Calculated properties

According to PBEsol, a Cr-for-vanadium substitution in calcium vanadium nitride (Ca3VN3) [Cmcm] (1 in 4) has a calculated highest occupied to lowest unoccupied eigenvalue gap of 0.018 eV. At the rVV10 level, a Cd-for-Bi substitution (site 1 of 2) in Bi2InSb3Te9 [P3m1] (1 in 6) shows a calculated highest occupied to lowest unoccupied eigenvalue gap of 0.000 eV. According to revTPSS, an In-for-Cd substitution (next to 2 S and 2 Se) in Cd4SSe2Te [Amm2] (25% In) has a calculated highest occupied to lowest unoccupied eigenvalue gap of 0.000 eV. According to PBEsol, Ru substituting for Al (site 1 of 7) in Al7P5Sb2 [Cm] (1 in 21) (remark: doubtful: the cell isn't fully relaxed) has a calculated highest occupied to lowest unoccupied eigenvalue gap of 0.000 eV.